DFT results

PBE0-1/3 gives AlB2N3 (I-4m2, no. 119) (at a pressure of 12 GPa) a calculated minimum direct energy gap of 6.538 eV.
HSE06 gives In2Sn (C2/m, no. 12) (remark: doubtful: it relaxed to a cell whose proportions differ from the given one's by over 8%) a density of electronic states g(E) within roughly 0.2 eV on either side of the Fermi level of 0.402 states/eV per atom.